Simulation summary

Q: What does HSE06 ΔSCF on r2SCAN geometries give for an O atom (neighbours Zn at 1.96 Å (which has 4 O), Zn at 2.03 Å (4 O), In at 2.19 Å (6 O), In at 2.23 Å (6 O); 2.58 Å from the defect) at an O vacancy (charge +2; the missing O was bonded to 1 Ga and 2 Zn; nearest metals Zn at 2.2 Å, Ga at 2.5 Å, Zn at 2.8 Å, Ga at 3.1 Å and Ga at 3.5 Å) in amorphous InGaZnO4 (remark: not checked against measurements; a learned potential made the glass; without the cell's charged background, about 0.2 eV higher per unit of positive charge)?
A: The ΔEB(O 1s) with respect to the pristine-film O average is -0.15 eV.

Q: What does PBEsol ΔSCF on r2SCAN+rVV10 geometries give for an O atom (bonded to 3 Mo of the surface) of reacted MeSO3H (split into CH3OS (on Mo), O (on Mo) and OH (on Mo)) on clean Mo(110) (surface concentration Γ = 0.89 nm⁻²) (remark: not checked against measurements; other products may be lower)?
A: The core-level O 1s binding-energy shift (relative to O bonded to S in gaseous MeSO3H, after adding the adsorbate-free surface's work function) is -3.31 eV.